First-principles data

formula, space group, system, theory, result
orthorhombic AlB7N8, Pmm2, at p = 1 GPa, PBE+D3(BJ), largest B–ligand distance in the first coordination shell 1.509 Å; relative volume change -3.068 %
GaB2As3, Imm2, +0.5% biaxial strain in the (001) plane, PBE, largest B–ligand distance in the first coordination shell 2.156 Å; perpendicular strain ε⊥ along the (001) normal -0.303 %
monoclinic AlB3N4, C2/m, at p = 4 GPa, r2SCAN+D3(BJ), largest B–ligand distance in the first coordination shell 1.515 Å; relative volume change -9.326 %
monoclinic GaB5N3Sb3, C2, at p = 6 GPa, PBE+D3(BJ), largest B–ligand distance in the first coordination shell 1.565 Å; relative volume change -18.00 %
RuB2-type osmium diboride, -, at p = 4 GPa, r2SCAN, largest B–ligand distance in the first coordination shell 1.897 Å; relative volume change -1.195 %
orthorhombic molybdenum tetraboride, Immm, +1% (001) biaxial strain, PBEsol, largest B–ligand distance in the first coordination shell 1.943 Å; perpendicular strain ε⊥ along the (001) normal -0.194 %
monoclinic GaAl2B3N6, Cm, uniaxial strain ε = +1.5% along [010], PBE+D3(BJ), largest B–ligand distance in the first coordination shell 1.571 Å; strain averaged over the two transverse directions -0.141 %
orthorhombic boron phosphate, I222, -, PBE+D3(BJ), largest B–ligand distance in the first coordination shell 1.508 Å
orthorhombic AlB5N6, Amm2, -, rev-vdW-DF2, largest B–ligand distance in the first coordination shell 1.540 Å
monoclinic Al3B5As8, Pm, at p = 6 GPa, rev-vdW-DF2, largest B–ligand distance in the first coordination shell 2.142 Å; relative volume change -8.097 %
AlBN2, Amm2, at 2 GPa, PBE+D3(BJ), largest B–ligand distance in the first coordination shell 1.581 Å; relative volume change -4.517 %
orthorhombic ruthenium tetraboride, Pnnm, uniaxial strain ε = +1.2% along [100], PBE, largest B–ligand distance in the first coordination shell 2.229 Å; strain averaged over the two transverse directions -0.414 %